DFT results

Within PBEsol, YFeB (P4/nmm) is found to have a net magnetic moment μ of 0.25 μB/atom.
HfMn3Li8 (P3m1) (on the lattice of HfMn3Zn8) was studied in r²SCAN, where its net magnetic moment μ equals 0.96 μB/atom.